Calculated properties

Crystal & Space group & System & Method & Remark & Result \\
\hline
β-gallium(III) oxide & C2/m & Sb-on-Ga substitution (Sb_Ga), octahedrally coordinated Ga site, q = +2, defect density 1e20 cm⁻³, without phonon-carrier scattering & HSE06 (partly with r2SCAN force constants) + T-matrix and Boltzmann transport & the same calculation in r2SCAN missed its lab check on dopants that give free carriers; the longest shear waves are probably too slow & average mass-only phonon-defect scattering rate at 1 THz 0.048 ns⁻¹ \\
Ga-doped layered hexagonal Al₀.₇₅Sc₀.₂₅N (16.7% of cation sites, layers held flat) & - & lattice-matched in plane to wurtzite (0001), biaxially strained by 0%, one SQS supercell (Al₂₈Sc₁₂Ga₈N₄₈) & GGA-PBEsol & not checked against measurements & cell length a 3.232 Å; unit-cell dimension along the c axis 4.547 Å \\
monoclinic polymorph of Hf₀.₅Zr₀.₅O₂ (space group P21/c) & - & in-plane lattice fixed to the polar phase's (011) plane at -3% biaxial strain, most stable orientation of this phase, one Hf₁₆Zr₁₆O₆₄ special quasirandom structure & r2SCAN+rVV10 & - & mean atomic charge of Hf from Bader analysis 2.73 e; mean atomic charge of Zr from Bader analysis 2.69 e; mean atomic charge of O from Bader analysis -1.35 e \\
zincite (zinc(II) oxide) & - & N-on-O substitution (N_O), q = -1, defect density 1×10²⁰ cm⁻³, without phonon-carrier scattering, orientational average & r2SCAN + T-matrix and Boltzmann transport & this method missed its lab check on dopants that give free carriers; the defect's scattering is probably a little low & lattice thermal conductivity κL at 300 K including only the force-constant perturbation of the defect 45.3 W/(m K) \\
O vacancy near the interface of HfO₂/SiO₂ on Si(001) & - & 1.6 Å into the amorphous HfO2 from interface 2, the first interface of SiO2 with HfO2, total charge +1, reaction: H in the O vacancy → the vacancy + H on a nearby anion & HISS & one path at one site in one model; not checked against measurements & activation energy of the forward reaction 3.08 eV; reverse activation energy 0.80 eV; reaction energy 2.28 eV \\
GaP (001) (2x4 mixed-dimer reconstruction, otherwise clean) & - & reaction PH3(g) + CH3* → PH2* + CH4(g) (exchange with a surface group; the molecule's H atom bonds to the surface group's C atom, and the rest of the molecule stays on the surface) at a surface Ga atom, H bonded to a neighbouring P, A = 2.36 nm² per cell & RPBE//r2SCAN+rVV10 & not checked against measurements & activation barrier relative to the adsorbed state 1.89 eV; TS energy vs. separated reactants 1.75 eV; reverse barrier from the adsorbed products 2.33 eV \\
melt-quenched amorphous InGaZnO₄ (quench rate 3 K/ps) & - & O atom (bonded to 3 In and 1 Zn; 3.05 Å from the defect) at an O vacancy holding one H (charge -1; as H on metal; the missing O was bonded to 2 In and 1 Zn; nearest metals In at 1.8 Å, In at 1.8 Å, Zn at 2.0 Å, Ga at 3.0 Å and Ga at 3.4 Å) & r²SCAN & such values missed their lab check; a learned potential made the glass; metals trap two of the electrons, and in HSE06 such forms are almost never as stable as charge +1 & NQCC C_Q for ¹⁷O -2.16 MHz; EFG asymmetry parameter η 0.28 \\
thermal ALD of Ru on Ru(0001) from Ru(MeCp)2, then H2O & - & doses: 10 Pa for 2 s then 100 Pa for 10 s, with 5 s purges & a mean-field microkinetic model on optB88-vdW//rev-vdW-DF2 (worse than guessing on published processes) & this model missed its lab check; the model has no sink for the precursor's carbon, so any that stays limits growth; no sign that the precursor is stable & top of the ALD temperature window over a 50 to 400 °C sweep 400 °C \\
gaseous H2S2 & - & name: disulfane & binary-encounter-Bethe (BEB) theory on Hartree-Fock orbitals with an ωB97M-V threshold & not checked against measurements & ⟨σ_ion v⟩ for Maxwellian electrons at kT_e = 2 eV 3.2e-16 m³/s; ⟨σ_ion v⟩ for Maxwellian electrons at kT_e = 3 eV 2.4e-15 m³/s; ⟨σ_ion v⟩ for Maxwellian electrons at kT_e = 5 eV 1.4e-14 m³/s; ⟨σ_ion v⟩ for Maxwellian electrons at kT_e = 10 eV 6.5e-14 m³/s \\
amorphous Ga-Zn oxide (Ga:Zn = 5:1) & - & Ga atom (bonded to 5 O at 1.89 to 1.94 Å), defect-free, quenched sample 2 & LAK on r2SCAN geometries & such values missed their lab check; a learned potential made the glass & ⁷¹Ga C_Q 14.2 MHz \\
an isolated pair of neutral Ca and I atoms & - & lowest electronic state found, relative to the separate atoms & scalar-relativistic Hartree-Fock & not checked against measurements & energy relative to the separated atoms at R = 0.6 Å 1055.7 eV; energy relative to the separated atoms at R = 0.7 Å 634.7 eV; energy relative to the separated atoms at R = 0.8 Å 409.6 eV; energy relative to the separated atoms at R = 0.9 Å 277.4 eV; energy relative to the separated atoms at R = 1 Å 193.4 eV; energy relative to the separated atoms at R = 1.1 Å 135.1 eV \\
gaseous TaCl(NH2) & - & name: amidochlorotantalum & r2SCAN-D4//ωB97X-D3(BJ) & not checked against measurements; a ground state's spin is unsure & vertical ionisation energy (VIE) 7.25 eV; AIE 7.02 eV; vertical first electron affinity 0.56 eV; EA (adiabatic) 0.64 eV; vertical electron detachment energy of the anion 0.87 eV \\
HBr adsorbed on amorphous Si₃N₄ (NH₂: 4.3 nm⁻², NH: 4.3 nm⁻²) & - & 0.86 intact molecules per nm² & HSE06-D3//r2SCAN+rVV10 & not checked against measurements; one small patch, and a learned potential made the glass; the surface is metastable, as it has a lower form; at best metastable, as a reacted form is lower in r2SCAN+rVV10 & adsorption energy E_ads (negative = exothermic) -0.40 eV \\
surface reaction CH₂C(CH₂)NCCHN(a) → CH₂C(CH₂)NC(a) + HCN(a) over Ni-terminated Ni₂Si(100) (δ phase, axes b < a < c) & - & - & optB88-vdW//rev-vdW-DF2 & not checked against measurements & energy of reaction with all species adsorbed separately 0.29 eV \\
gas-phase dissociative electron attachment e⁻ + SnH3(NMe2) → SnH3 + NMe2⁻ & - & - & CCSD(T)//ωB97X-D3(BJ) & not checked against measurements & thermochemical threshold at 0 K 2.12 eV \\
gaseous GeMeCl3 & - & name: trichloro(methyl)germane & ωB97M-V without VV10//ωB97X-D3(BJ) & not checked against measurements & isotropic static electronic polarizability 12.5 Å³ \\
tetragonal ZrO₂ in P42/nmc with Ta at 12.5% of the cation sites and cation vacancies at 3.12% of the cation sites for charge neutrality & - & σ = 0, single SQS configuration, Zr₂₇Ta₄O₆₄ & GGA-PBEsol & the same calculation in r2SCAN+rVV10 missed its lab check & energy difference from the polar Pca2_1 phase, E − E(Pca2_1) 21.6 meV per formula unit \\
a-HfO₂ with an OH site density of 6.7 sites/nm² & - & reaction O-H* + HfCp2Me2 → O-Hf(C5H5)2Me* + CH4 (HfCp2Me2 = bis(cyclopentadienyl)dimethylhafnium) at a full inhibitor layer of aniline (bound by aniline + OH* → C6H6N* + H2O; 4.2 per nm²), less one molecule per cell,, A = 1.19 nm² per cell & r2SCAN+rVV10 & not checked against measurements; a surface atom is drawn up, over an unknown barrier; one patch of a glass that a learned potential made & reaction energy to the adsorbed products, relative to the separated reactants -0.47 eV; ΔE_rxn (separated reactants → separated products) -0.56 eV \\
Ag grain-boundary diffusion in fcc Cu along the Σ5 (310)[001] symmetric tilt boundary & - & - & GGA-PBEsol & the same calculation in r2SCAN missed its lab check; may depend on the cell's width & Ea along [001], with any defect formation energy included 1.55 eV; Ea along [13̄0], with any defect formation energy included 1.64 eV; activation energy difference relative to bulk diffusion, along the easiest direction -0.37 eV; difference between grain-boundary and bulk activation energies plus segregation energy (lowest-barrier direction) -1.13 eV \\
oxidative-addition intermediate for Ni(CO)₃(g) + HI(g) → NiHI(CO)₃(g) & - & in the singlet state, with the new bonds and those yet to be cleaved & PBE0-D3(BJ)//ωB97X-D3(BJ) & not checked against measurements & relative enthalpy ΔH at 298 K (isolated reactants taken as zero) -29.1 kJ/mol \\
SiCl₂I* → SiCl₂* + I* on the Si-terminated NbSi₂(101̄2) surface & - & - & rev-vdW-DF2 & this method missed its lab check & activation energy from the adsorbed reactant 0.08 eV \\
diamond (carbon) & - & substitutional Cu impurity (Cu_C), charge 0, spin 3/2, about Td symmetry, nucleus: Cu with 4 C at 1.79 Å, part of the defect and with the most spin & r2SCAN on HSE06 geometries & transition-metal guests' couplings missed their lab check; much of the isotropic part may be the PAW potential's error; the orbital term is left out, and may be large & isotropic hyperfine coupling constant a_iso for ⁶³Cu -157 MHz \\
one added water molecule (whole or as two hydroxyls) in amorphous In-Ga oxide (In:Ga = 1:1) & - & at a site beside a void where it rests at charge 0 as two hydroxyls, with O bonded to In at 2.16 Å, In at 2.16 Å, Ga at 2.17 Å, and O bonded to Ga at 2.09 Å, In at 2.18 Å & HSE06 (relaxed in HSE06) & a learned potential made the glass; not checked against measurements, and a related check on crystals missed; one site in one model & energy of the dissociated state (two OH groups) relative to the molecular state -0.08 eV \\
a-SiO₂ with an OH site density of 4.1 sites/nm² & - & reaction O-H* + Mo(PhEt)2 → O-Mo(PhEt)(PhEt·H)* (Mo(PhEt)2 = bis(ethylbenzene)molybdenum) at a full inhibitor layer of bis(dimethylamino)dimethylsilane (bound by SiMe2(NMe2)2 + H* → SiC4H12N* + C2H7N; 2.1 per nm²), A = 1.45 nm² per cell & ωB97M-V//r2SCAN+rVV10 & not checked against measurements; one patch of a glass that a learned potential made; the slab has a lower form & apparent activation energy relative to the separated reactants 1.59 eV; activation energy from the adsorbed state 2.60 eV; reaction energy to the adsorbed products, relative to the separated reactants 0.43 eV \\
adlayer of CN on the Si termination of Mo₃Si(110) & - & in-plane cell area 1.35 nm² & rev-vdW-DF2 & lies above a mixture of thinner and denser layers in rev-vdW-DF2 & surface work function at 3.0 adsorbates/nm² 5.24 eV; average Bader charge per adsorbate at a coverage of 3.0 nm⁻² -1.30 e \\
polar orthorhombic ZrO₂ (space group 29) with cation-site Y at 6.25% and compensating O vacancies on 1.56% of the O sublattice & - & ε_biax = -2%, (001) film, one Zr₃₀Y₂O₆₃ SQS, monodomain, axes: 1 long, 3 along P (P = 0 in fluorite) & GGA-PBEsol & not checked against measurements; functionals disagree widely & effective piezoelectric coefficient d33,f of a clamped film along the film normal -2.12 pm/V \\
amorphous phase of In-Ga-Zn-O with 2:2:1 cation stoichiometry & - & Ga atom (bonded to 4 O; to 5 O without the defect; 3.79 Å from the defect) at interstitial H (charge -1; as H on metal; nearest metals Ga at 1.8 Å, In at 1.9 Å, Ga at 2.8 Å, In at 3.1 Å and In at 3.3 Å) & r²SCAN & such values missed their lab check; a learned potential made the glass; usually not the lowest form at this charge & ⁷¹Ga C_Q 20.2 MHz; EFG asymmetry parameter η 0.81 \\
the aqueous cleavage of the Si-N bond of Si(NH2)2(OH)-NHSiH3 (a cluster model of silicon nitride) by acid hydrolysis with H3O⁺ & - & no further explicit waters, etchant at 1 mol/L, associative path & ωB97M-V/C-PCM//B3LYP-D4 & this method missed its lab check; with so few waters the separated reactants lie too high, so the etchant seems too reactive & reactant-complex free energy at 25 °C, referenced to the free reactants -109.3 kJ/mol; Gibbs free energy of the first transition state (Si-O bond formation and H transfer) relative to the separated reactants at 25 °C -39.7 kJ/mol; Gibbs free energy of the first intermediate (adduct) relative to the separated reactants at 25 °C -156.3 kJ/mol; ΔG‡(TS2, H transfer) measured from the separated reactants at 25 °C -36.7 kJ/mol; Gibbs free energy of the second intermediate (adduct) relative to the separated reactants at 25 °C -137.7 kJ/mol; ΔG(TS3, Si–N cleavage) vs. separated reactants at 25 °C -118.2 kJ/mol \\
oxygen vacancy in amorphous Ga–Zn–O (Ga:Zn = 1:2) & - & 7-site average, 1 Ga + 2 Zn around O, EF = E_CBM, chemical potential from ½O₂ & HSE06 & a learned potential made the glass; not checked against measurements & energy required to form the defect in charge state 0 3.53 eV \\
two-atom system of uncharged Ca and Sc in free space & - & positive sign corresponds to δ+ on Sc, lowest electronic state obtained & scalar-relativistic r2SCAN & - & dipole moment at R = 0.2 Å -0.66 D; dipole moment at R = 0.25 Å -0.50 D; dipole moment at R = 0.3 Å -0.63 D; dipole moment at R = 0.35 Å -0.66 D; dipole moment at R = 0.4 Å 0.47 D; dipole moment at R = 0.45 Å 1.55 D \\
otherwise H-covered GaN(0001), with one Sc atom in the nearest like top site that isn't bonded to the site & - & reaction NH3(g) + CH3* → NH2* + CH4(g) (exchange with a surface group; the molecule's H atom bonds to the surface group's C atom, and the rest of the molecule stays on the surface) at a surface Ga atom, H on three top atoms in four, a neighbouring Ga bears H, 1.05 nm² cell & ωB97M-V//r2SCAN+rVV10 & not checked against measurements; the surface rearranged as it relaxed & ΔE_ads before reaction (negative if bound) -1.19 eV; ΔE_rxn from the separated reactants to the separated products 0.12 eV; energy of reaction from isolated reactants to adsorbed products, before any product desorbs 0.21 eV \\
ZnS & F-43m & coherent twin boundary on (111), a rotation twin, repeated every 34 Å & r²SCAN & not checked against measurements & calculated Eg without the fault 2.709 eV \\